Calculated properties

HSEsol gives CdHgSSe (P3m1) a theoretical smallest direct gap of 0.589 eV.
DFT-HSE06 predicts that a neutral Cl-site vacancy (V_Cl) (site 3 of 4) in Li₃CuCl₄ (No. 160) (32-atom host supercell, chemical potentials taken from the elemental phases) (remark: doubtful: it includes the strain energy of another functional's geometry) has a formation energy of 4.79 eV.